First-principles data

At the PET-MAD-S 1.6 (machine-learned potential) level, Al₂Se₅ in I4/m (ε_[100] = -2%, uniaxial) shows a volume of 25 Å³/atom.